Simulation summary

Formula; System; Theory; Remark; Sn 3d5/2 binding energy (referenced to the vacuum level of the adsorbate-free surface, calibrated to one measured line) [eV]
SiO2 (amorphous, 4.1 surface OH per nm²); "Sn atom (in Br2Sn; bonded to 2 Br, and to 2 O of the surface) of the adsorbed product of the step O-H* + O-SnBr3* → (O)2SnBr2* + HBr (earlier: SnBr4 binds at O-H and loses Br as HBr), coverage 0.69 per nm²"; HSE06 ΔSCF on r2SCAN+rVV10 geometries; "its lab check passed, but had no case like this; one small patch, and a learned potential made the glass; the surface is metastable, as it has a lower form; its calibration, in a metal, may not carry over; the product may have lower forms"; 494.41
amorphous HfO2 with 6.7 OH per nm²; Sn atom (bonded to 4 Cl, and to 2 O of the surface) of intact adsorbed SnCl4, coverage 0.84 per nm²; HSE06 ΔSCF on r2SCAN+rVV10 geometries; "its lab check passed, but had no case like this; one small patch, and a learned potential made the glass; its calibration, in a metal, may not carry over"; 492.09